First-principles data

4H-silicon carbide, S–Be defect pair (SC–BeSi), 4H polytype, charge +1, spin 1/2, on the hexagonal site of Si and the quasi-cubic site of C, about C1 symmetry, nucleus: C with 4 Si at 1.88 to 1.89 Å, 2.98 Å from the atom with the most spin by HSE => isotropic ¹³C hyperfine coupling a 8.21 MHz, axial ¹³C hyperfine coupling b (A∥ = a + 2b) 5.58 MHz, net spin on the atom (in its Voronoi cell) 0.049 electrons, net s spin on the atom (in its PAW sphere) 0.002 electrons, net p spin on the atom (in its PAW sphere) 0.030 electrons